Calculated properties

Compound  System  Functional  Remark  Result
Σ51 (551)[1-10] symmetric tilt grain boundary in CsCl-type NiAl  -  RPBE  not checked against measurements; the cut leaves faces that lie above the crystal's plain ones; may depend on the cell's size  ideal work of separation 2.27 J m⁻²
the (210) twin boundary in MnP-type NiSi  -  RPBE  not checked against measurements  ideal work of separation 2.56 J m⁻²
Σ13[-111](431) symmetrical tilt grain boundary in FCC copper  -  RPBE  not checked against measurements  ideal work of separation 1.96 J m⁻²
the Σ33 (441)[1-10] symmetric tilt grain boundary in CsCl-type RuAl  -  PBEsol  not checked against measurements; may not be converged  ideal work of separation 3.67 J m⁻²
the (32-51) twin boundary in WC-type WC  -  PBEsol  not checked against measurements; a lower structure may exist; may not be converged  ideal work of separation 4.58 J m⁻²
the Σ7 (21-30) twin boundary in WC-type TaN  -  RPBE  not checked against measurements; a lower structure may exist  ideal work of separation 4.10 J m⁻²
the Si-terminated fluorite NiSi2(111) / 8 O atoms per nm² / Si-terminated fluorite NiSi2(111) junction  listed from the bottom up, close-packed rows parallel, the two leads twinned  PBEsol  the same calculation in r2SCAN missed its lab check; an idealized interface; the parted faces rebuild  interface-stack work of separation, weakest plane 1.41 J m⁻²
Σ9(11 11 -1)/(-1-11)[1-10] asymmetric tilt grain boundary of fcc aluminum  -  PBEsol  not checked against measurements  ideal work of separation 1.59 J m⁻²
Σ9 (221)[1-10] symmetric tilt grain boundary in rock-salt TiN  -  r2SCAN  not checked against measurements  ideal work of separation 3.08 J m⁻²
Σ5 (210)[001] symmetric tilt grain boundary in C11b WSi2  -  PBEsol  not checked against measurements  ideal work of separation 3.83 J m⁻²
the Σ3 (110)/(114)[1-10] asymmetric tilt grain boundary in L12 Al3Sc  -  RPBE  not checked against measurements; a lower structure may exist  ideal work of separation 2.11 J m⁻²
Σ17(410)[001] STGB in rocksalt MgO  -  PBEsol  not checked against measurements  ideal work of separation 1.13 J m⁻²
symmetrical tilt grain boundary (11-23)[1-100] in hcp hafnium  -  PBEsol  not checked against measurements; the boundary is a wide layer  ideal work of separation 3.45 J m⁻²
symmetrical tilt grain boundary (30-32)[1-210] in hcp ruthenium  -  RPBE  not checked against measurements  ideal work of separation 4.18 J m⁻²
Σ5 (110)/(7-10)[001] asymmetric tilt grain boundary in bcc Ta  -  RPBE  not checked against measurements; may depend on the cell's size  ideal work of separation 3.18 J m⁻²
Σ5 (210)[001] symmetric tilt grain boundary in rock-salt TaC  -  r2SCAN  not checked against measurements  ideal work of separation 3.26 J m⁻²
(10-14)[1-210] symmetric tilt grain boundary in AlB2-type TiB2  -  r2SCAN  not checked against measurements  ideal work of separation 5.19 J m⁻²
metal-to-metal interface of bcc W(110) with an interfacial F dose of 7 × 10¹⁴ at/cm²  lower layer first, close-packed rows parallel  PBEsol  the same calculation in r2SCAN missed its lab check; an idealized interface; the parted faces rebuild  interface-stack work of separation, weakest plane 3.36 J m⁻²
coincidence interface of Si-terminated NiSi2(111) with Ti-terminated TiN(111)  7:12 heterointerface supercell, azimuthal angle 10.9°, misfit strain of -2.8% and -2.8% accommodated in TiN  RPBE  the same calculation in r2SCAN missed its lab check; an idealized interface; its electronic or magnetic state is unsure  W_sep, each face keeping its interfacial atoms 2.96 J m⁻²
metal-to-metal interface of bcc Mo(110) with an interfacial B dose of 12.5 × 10¹⁴ at/cm²  lower layer first, close-packed rows parallel  RPBE  the same calculation in r2SCAN missed its lab check; an idealized interface  interface-stack work of separation, weakest plane 4.56 J m⁻²
the Σ11 (77-1)/(-5-57)[1-10] asymmetric tilt grain boundary in diamond-cubic C  -  HSE06  not checked against measurements; a lower structure may exist  ideal work of separation 7.46 J m⁻²
Σ31 (651)[-111] symmetric tilt grain boundary in bcc Nb  -  RPBE  not checked against measurements; may depend on the cell's size  ideal work of separation 3.31 J m⁻²
Σ99 (771)[1-10] STGB in FCC silver  -  RPBE  not checked against measurements; a lower structure may exist; may depend on the cell's size  ideal work of separation 1.07 J m⁻²
fcc iridium (111) junction containing 6.9 silicon atoms per square nanometre at the interface  stacking from bottom to top, close-packed rows parallel, leads aligned  PBEsol  the same calculation in r2SCAN missed its lab check; an idealized interface  interface-stack work of separation, weakest plane 4.46 J m⁻²
hcp Ru(0001) / 14.3 O atoms per nm² / CsCl-type RuAl(110) junction  bottom-to-top order, commensurate at 15:8 surface unit cells, ≤2% strain, close-packed directions aligned  PBEsol  the same calculation in r2SCAN missed its lab check; an idealized interface; a lower structure may exist  interface-stack work of separation, weakest plane 3.11 J m⁻²
asymmetric Σ3 [1-10] tilt boundary with (110) and (114) boundary planes in RhAl with the CsCl structure  -  r2SCAN  not checked against measurements  ideal work of separation 3.05 J m⁻²
Σ13 (31-40)[0001] symmetric tilt grain boundary in hcp Os  -  r2SCAN  not checked against measurements  ideal work of separation 5.98 J m⁻²
Σ3 (11-1)//(-1-15) asymmetric [1-10] tilt boundary of a rock-salt HfN bicrystal  -  PBEsol  not checked against measurements  ideal work of separation 2.94 J m⁻²
Σ21[11-2](4-21) symmetrical tilt grain boundary in face-centered cubic rhodium  -  r2SCAN  not checked against measurements  ideal work of separation 4.01 J m⁻²
hcp Ru(0001) / 3.5 O atoms per nm² / fcc Rh(111) junction  from bottom to top, strain no more than 0.3%, close-packed rows aligned  PBEsol  the same calculation in r2SCAN missed its lab check; an idealized interface; the parted faces rebuild; a lower structure may exist  interface-stack work of separation, weakest plane 3.61 J m⁻²
the Σ67 (337)[1-10] symmetric tilt grain boundary in fluorite CoSi2  -  r2SCAN  not checked against measurements; may include another fault beside the boundary; a lower structure may exist; may depend on the cell's size  ideal work of separation 3.20 J m⁻²
Σ13 (320)[001] symmetric tilt grain boundary in diamond-cubic Ge  -  PBEsol  not checked against measurements  ideal work of separation 1.68 J m⁻²